Calculated properties

Calculations on the v_Si-Te_Si associate in elemental silicon (charge 0, spin 1, about C3v symmetry, nucleus: Si with 4 Si at 2.35 to 2.37 Å, 2.37 Å from the atom with the most spin, mean of 6 alike) with r2SCAN on HSE06 geometries (remark: the ground state is unsure; the isotropic part lacks core polarization) yield a ²⁹Si isotropic hyperfine coupling constant of -11.0 MHz and an axial spin-dipolar term b of the ²⁹Si A-tensor (A∥ = a_iso + 2b) of -2.26 MHz.

Calculations on the Cl_C-As_Si associate in 4H-carborundum (4H polytype, charge +1, spin 1/2, on the hexagonal site of C and the hexagonal site of Si, about Cs symmetry, nucleus: Si with 4 C at 1.89 to 1.90 Å, 2.65 Å from the atom with the most spin) with r2SCAN on HSE06 geometries (remark: the isotropic part lacks core polarization) yield a ²⁹Si isotropic hyperfine coupling constant of 2.63 MHz and an axial spin-dipolar term b of the ²⁹Si A-tensor (A∥ = a_iso + 2b) of -1.31 MHz.